Computed values

At the the learned potential PET-MAD (on structures that it relaxed and DFT didn't) level, Cu3AsS4 [Pmn21, orthorhombic] (ion: Cu, by: vacancy) shows a vacancy-mediated Cu migration barrier (MLIP) of 0.88 eV and an activation energy for copper migration in all three dimensions by the vacancy mechanism, from a machine-learned interatomic potential of 0.89 eV.